DFT results

compound	space group	system	theory	remark	total energy with respect to the R3m-ordered phase [meV atom⁻¹]
Sb3InTe6	R-3m, #166	ordered R-3m structure with 17% unlike-atom pairs	N12	doubtful: it includes the strain energy of another functional's geometry	0.897